With PBEsol+D3, we obtain for Bi substituting for Mg in orthorhombic MgGeN2 (space group Pna21) (1 in 8) (remark: doubtful: it includes the strain energy of another functional's geometry) a substitution energy of 6.05 eV.

With DFT (PBEsol), we obtain for tin replacing arsenic (12-fold site) in Ca$_2$Mg$_5$As$_3$N$_2$ (space group I4/mmm) (site fraction 1/12) a substitution energy of 1.26 eV.